Simulation summary

Calculations on TiCe₄O₄Te₄ (C2/m) with r2SCAN meta-GGA yield a formation energy of -2.70 eV per atom.
With r2SCAN meta-GGA, we obtain for Sr₂LiGe₃ (Fddd) a formation energy of -0.65 eV per atom.
Calculations on RaSr(O2)2 (C2/m) with r2SCAN meta-GGA yield a formation energy of -1.97 eV per atom.
With r2SCAN+rVV10, we obtain for YTeS (Immm) a formation energy of -1.78 eV per atom.
With r2SCAN meta-GGA, we obtain for Ni₃Sr₂Ge₅ (Ibam) a formation energy of -0.47 eV per atom.
With r2SCAN meta-GGA, we obtain for NpCrSc₂O₈ (Cmmm) a formation energy of -3.10 eV per atom.
Calculations on NH₇ZnP₂O₈ (P2₁/c) with r2SCAN+rVV10 yield a formation energy of -1.55 eV per atom.
With r2SCAN meta-GGA, we obtain for HoLi₂SbS₄ (P2/m) a formation energy of -1.43 eV per atom.
Calculations on In₃Pd₂NiMg₃ (P6̄2m) with r2SCAN meta-GGA yield a formation energy of -0.42 eV per atom.
Calculations on TiPdCuAl (F-43m) with r2SCAN meta-GGA yield a formation energy of -0.57 eV per atom.
Calculations on Ca₄PNBr₂ (P2/m) with r2SCAN meta-GGA yield a formation energy of -1.66 eV per atom.
With r2SCAN+rVV10, we obtain for SrBa₃As₂N (Immm) a formation energy of -1.13 eV per atom.
Calculations on C₇H₉Cl₃GaN (P1̄) with r2SCAN+rVV10 yield a formation energy of -0.38 eV per atom.
Calculations on Sn₃RuBa (I4mm) with r2SCAN meta-GGA yield a formation energy of -0.41 eV per atom.
With r2SCAN+U, we obtain for NiGa2GeO6 (C2/c) a formation energy of -1.91 eV per atom.
With r2SCAN meta-GGA, we obtain for ZrCu5 (P6/mmm) a formation energy of -0.06 eV per atom.